First-principles data

TM gives Ga$_{2}$GdLaNi$_{4}$ in P-6m2 a density of states within about 0.2 eV of the Fermi level of 0.647 states/eV per atom, a spin polarisation near the Fermi level of 1.88 % and a largest spin moment on one atom of 6.798 μB. MVS gives Hg$_{3}$SSe$_{2}$ in P3m1 a calculated band gap of 0.42 eV.